Calculated properties

formula	symmetry	system	method	remark	result
hydroxylated monoclinic ZrO2(-111) with 4.5×10¹⁴ cm⁻² bridging OH groups	-	reaction O-H* + Hf(NEtMe)4 → O-Hf(NEtMe)3* + HNEtMe (first ligand exchange), A = 1.33 nm² per surface cell	r2SCAN+rVV10	crowded by its periodic images	R(H-N) in the transition-state geometry, new bond 1.46 Å; R(Hf-O) in the transition-state geometry, new bond 2.89 Å; TS bond length of the O–H bond that is cleaved 1.09 Å; TS bond length of the Hf–N bond that is cleaved 2.25 Å; lower limit of the transition-state imaginary frequency 180 cm-1
bare Ir(111)	-	Cl atom (in ClMoO2; bonded to Mo) of the adsorbed product of the step MoO2Cl2 → MoO2Cl* + Cl*, coverage 0.98 per nm²	RPBE ΔSCF on r2SCAN+rVV10 geometries	not checked against measurements; the product may have lower forms	chemical shift of the chlorine 2p3/2 binding energy relative to chlorine bonded to molybdenum in MoO2Cl2 vapour, corrected by adding the work function of the adsorbate-free surface -2.58 eV
hydroxylated α-cristobalite SiO2(101) (single silanols, 4.9 OH/nm²)	-	band of the bend of OH bonded to Si (mixed with the motion of the slab's own bonds; Si-O stretch of OH bonded to Si; 2 modes per cell) at the reacting site before the step O-H* + Hf(MeCp)2Me(OMe) → O-Hf(MeCp)2(OMe)* + CH4, in-plane cell area of 1.6 nm²	r2SCAN+rVV10	such values missed their lab check in r2SCAN+rVV10	intensity-weighted ⟨ν̃_harm⟩ 982 cm-1; harmonic vibrational frequency upon H-to-D isotopic substitution 770 cm-1
HfO2	Pca21	interstitial Ta, in the lowest form on its migration path	DFT-PBEsol	depends on the cell's size; a rival form or path lies close; not checked against measurements	ΔV_rel (q = +2, E_F = E_V) 17.5 Å^3; V_rel (q = +2, E_F = CBM) 21.2 Å^3